compound, space group, case, method, remark, substitutional energy [eV]
LaPtAs, P-6m2, "Hf substituting for La, 1 in 12", rSCAN, doubtful: it includes the strain energy of another functional's geometry, 2.24
Cu2NiAsS4, I-42m, "copper-site zinc, 1/8 substitution", DFT-PBEsol, -, -0.54